Calculated properties

Calculations on the reaction GaCH3(g) + H* → GaH(CH3)* (insertion in a surface bond) at a surface Ge atom next to Ge on H:Si(001)-2×1 (in-plane supercell area of 2.36 nm²) with r2SCAN+rVV10 yield a TS bond length of the new Ga-Ge bond of 2.88 Å, a TS bond length of the new Ga-H bond of 1.64 Å, a TS bond length of the scissile Ge-H bond of 1.92 Å and a lower bound on the imaginary frequency of the transition state of 424 1/cm.